Calculated properties

Crystal & Symmetry & Functional & Result \\
\hline
Ag$_3$Co$_4$Si$_4$ & I$\bar{4}$3m, no. 217 & r²SCAN & E$_f$ 0.01 eV/atom \\
NaAgLiSb & P6$_3$mc, no. 186 & r²SCAN & V/N 22.0 Å³ per atom \\